First-principles data

* Cd₄SbAsBr₂ (space group #82): GGA-PBEsol frequency of the lowest Γ-point optical mode (negative values denote imaginary frequencies) 26.74 cm-1
* LaAuZn2Al (space group Imm2): GGA-PBEsol frequency of the lowest Γ-point optical mode (negative values denote imaginary frequencies) 63.74 cm-1, electron-phonon coupling constant λ 0.617, average distance an electron travels between collisions at 300 K 4.409 nm
* NaAlSe₂ (space group #5): MACE-MPA-0 (machine-learned potential) (remark: without LO-TO splitting) ω_max(Γ) 411 cm-1
* ordered NaBr₀.₂₅Cl₀.₇₅ (space group #38): r²SCAN calculated band gap E_g 5.01 eV
* P2Se3 (space group P-3m1): HSE06+D3(BJ) calculated band gap E_g 0.37 eV
* HfTiWC₂ (space group #160): SevenNet-0 (machine-learned potential) modulus of rigidity (Hill average) 89.96 GPa, E_Hill 242.7 GPa, single-crystal elastic constant C11 379.1 GPa, single-crystal elastic constant C12 171.2 GPa, single-crystal elastic constant C13 223.8 GPa, single-crystal elastic constant C33 441.3 GPa
* TaNi2Ga (space group Fm-3m), on the lattice of HfNi2Ga: DFT-LDA calculated band gap E_g 0.00 eV
* HgSn₃Te₃Se (space group #38), on the lattice of PbSn3Te3Se: PET-OMAD-S (machine-learned potential) frequency of the lowest Γ-point optical mode (negative values denote imaginary frequencies) -55.29 cm-1
* ZrWSe₂Te₂ (space group #156): rVV10 frequency of the lowest Γ-point optical mode (negative values denote imaginary frequencies) 25.12 cm-1
* Ta2NbMoP4 (space group P3m1): DFT-LDA mean atomic volume 15.0 Å^3/atom
* Hf₃S₃SeTe₂ (space group #157): rVV10 mean atomic volume 26.3 Å^3/atom
* MnHgSe₂ (space group #166): r²SCAN magnetic moment per atom 0.75 Bohr magnetons per atom
* MnPt₂Ga (space group #123): SevenNet-0 (machine-learned potential) (remark: not the ground state) bulk modulus K 164 GPa
* Ga4SiO8 (space group C2/m): GGA-PBEsol highest Gamma-point phonon wavenumber of the calculated cell 840.6 cm-1
* Ca₂Au₂PSb (space group #156): HSE (remark: without LO-TO splitting) ω_max(Γ) 218 cm-1
* V₂MoAu (space group #123): PET-OMAD-S (machine-learned potential) frequency of the lowest Γ-point optical mode (negative values denote imaginary frequencies) 121.1 cm-1
* Ag2Cu3 (space group C2/m): HSE density of states within about 0.2 eV of the Fermi energy 0.226 states/eV per atom
* NaAg₄Br₅ (space group #139), +1.6% biaxial strain in the (001) plane: DD-RSH-CAM calculated smallest valence-to-conduction band gap at the same k-point 4.548 eV
* Mg₅CdPt₄Au₂ (space group #139), at 15 GPa: MACE-MPA-0 (machine-learned potential) (remark: without LO-TO splitting) ω_max(Γ) 354 cm-1
* NbWTe4 (space group Cm): DFT-LDA density of states within about 0.2 eV of the Fermi energy 0.388 states/eV per atom
* BeZnS₂ (space group #115): optB88-vdW (remark: doubtful) m_e* 0.44 mₑ
* LiSnAs (space group P63mc): r²SCAN density ρ 4.835 g cm⁻³, average nearest-neighbour interatomic distance 2.830 Å, a-axis length 4.957 Å, c lattice constant 6.474 Å, avg. NN distance at the Sn site (7 neighbors) 3.011 Å
* CoAg3C6P6 (space group P-31m): GGA-PBEsol (remark: doubtful: the cell is unstable against strain in DFT) single-crystal elastic constant C11 -27.38 GPa, single-crystal elastic constant C12 60.35 GPa, single-crystal elastic constant C13 22.14 GPa, single-crystal elastic constant C33 53.17 GPa, single-crystal elastic constant C44 -33.30 GPa
* Ba4SbCl5 (space group Immm): r²SCAN density ρ 3.678 g cm⁻³, average nearest-neighbour interatomic distance 3.181 Å, a-axis length 4.929 Å, b 8.791 Å, c lattice constant 17.68 Å, mean separation ⟨d⟩ between chlorine and its 3 closest neighbors 3.198 Å